Relaxed structures from a DFT study of the reaction Si2H6* → SiH3SiH2* + H* on Si-terminated TaSi2(10-12) precovered with 7.9 CH3 per nm²

They can include metastable forms and reference structures, such as a clean host or a free molecule. Learned potentials proposed many of the starting structures, and made any amorphous part.

A slab (C12H36Si60Ta27), relaxed in rev-vdW-DF2 with the first 45 atoms held:
135
Lattice="14.3049 0 0 -4.6427 10.6756 0 0 0 25" pbc="T T F"
Si 10.787 1.638 6
Si 6.519 2.264 6.038
Si -0.298 5.197 6
Si 9.74 5.822 6.038
Si 2.923 8.755 6
Si -1.344 9.381 6.038
Si 13.721 0.529 6.488
Si 2.636 4.087 6.488
Si 5.857 7.646 6.488
Ta 8.317 0.564 6.88
Si 4.068 1.101 6.86
Ta 11.538 4.123 6.88
Si 7.289 4.66 6.86
Ta 0.454 7.681 6.88
Si 10.509 8.218 6.86
Ta 0.257 3.004 7.31
Ta 3.478 6.563 7.31
Ta 6.698 10.121 7.31
Ta 1.67 0.107 7.74
Ta 4.891 3.665 7.74
Ta 8.112 7.224 7.74
Si 9.069 3.049 7.759
Si -2.015 6.607 7.759
Si 1.205 10.166 7.759
Si 12.182 1.921 8.132
Si 1.098 5.48 8.132
Si 4.319 9.038 8.132
Si 6.761 2.045 8.581
Si 2.493 2.671 8.62
Si 9.981 5.604 8.581
Si 5.714 6.229 8.62
Si -1.103 9.162 8.581
Si 8.935 9.788 8.62
Si 9.695 0.936 9.069
Si -1.389 4.494 9.069
Si 1.831 8.053 9.069
Si 0.042 1.508 9.442
Si 3.263 5.067 9.442
Si 6.483 8.625 9.442
Ta 4.291 0.971 9.461
Ta 7.512 4.53 9.461
Ta 10.733 8.088 9.461
Ta 10.536 3.411 9.891
Ta -0.548 6.97 9.891
Ta 2.672 10.528 9.891
Ta 11.949 0.52 10.316
Si 5.036 3.472 10.306
Ta 0.875 4.087 10.283
Si 8.284 7.046 10.311
Ta 4.075 7.6 10.283
Si -2.814 10.571 10.324
Si 8.193 2.338 10.673
Si 11.407 5.886 10.671
Si 0.315 9.425 10.665
Si 12.782 3.067 11.121
Si 1.695 6.66 11.169
Si 4.922 10.25 11.153
Si 2.662 2.458 11.306
Si 5.944 6.046 11.269
Si 9.135 9.598 11.278
Si 5.65 1.4 11.697
Si 8.904 4.957 11.752
Si -2.208 8.515 11.814
Ta 0.232 1.394 11.993
Ta 3.485 4.981 12.016
Ta 6.725 8.597 11.953
Si 10.407 1.871 12.235
Si -0.726 5.446 12.166
Si 2.523 9.012 12.178
Ta 6.566 3.8 12.31
Ta 3.363 0.224 12.36
Ta 9.808 7.35 12.351
Ta 7.916 0.903 12.749
Ta 11.188 4.425 12.756
Si 4.457 7.603 12.824
Ta 0.115 8.029 12.796
Si 1.098 3.792 12.864
Si 12.162 0.35 13.201
Si 4.249 2.754 13.268
Si 7.471 6.407 13.261
Si -3.673 9.976 13.399
Si 8.849 3.201 13.53
Si 1.078 10.346 13.625
Si -1.172 2.911 13.723
Si -2.196 6.729 13.678
Si 5.002 9.817 13.712
Si 1.316 5.954 13.764
H 3.869 5.244 14.092
C 4.222 6.315 14.22
H 9.63 7.638 14.406
H 3.227 0.443 14.535
C 9.685 8.762 14.595
H 5.206 6.176 14.68
H 8.642 9.043 14.744
C -2.317 10.482 14.744
H 10.864 4.405 14.856
H 0.129 8.229 14.947
C 9.885 3.836 15.02
H 3.554 6.752 14.97
C 0.742 9.179 15.138
C 12.114 0.341 15.161
C 4.154 2.702 15.194
C 7.381 6.179 15.192
H -1.955 9.638 15.341
H 1.706 0.473 15.37
H 11.4 1.082 15.549
H 3.12 2.556 15.542
H 6.968 5.218 15.533
H 7.151 10.032 15.521
H 13.105 0.553 15.578
H 4.782 1.886 15.584
C -0.776 2.975 15.607
H 10.19 2.95 15.596
H 4.53 3.648 15.616
H 8.399 6.277 15.597
C -2.193 6.805 15.611
H 6.79 6.996 15.631
H 1.662 8.841 15.63
H 10.218 8.771 15.557
C 4.787 9.37 15.587
H 9.304 4.504 15.664
C 1.493 5.743 15.674
H 3.771 8.971 15.726
H -0.435 3.995 15.818
H 0.027 2.283 15.903
H 2.064 4.842 15.943
H 0.119 9.726 15.862
H -1.535 5.998 15.963
H 11.106 6.602 16.01
H -1.829 7.745 16.05
H 5.508 8.63 15.966
H 0.49 5.663 16.113
H 1.963 6.619 16.145
H 12.645 2.784 16.231
H 4.868 10.283 16.195
